{"compound": "La2AgO2", "space_group": "No. 139", "method": "r²SCAN", "shear modulus [GPa]": 21.9, "Young's modulus [GPa]": 58.7, "Poisson ratio": 0.34, "density [g/cm³]": 6.31, "hydrostatic bulk modulus [GPa]": 60.4, "universal anisotropy index": 4.1}
{"compound": "Ba8Pd5Ag", "space_group": "No. 82", "method": "r²SCAN", "mean Bader charge (Ba) [e]": 1.10, "mean Bader charge (Pd) [e]": -1.52, "mean Bader charge (Ag) [e]": -1.20}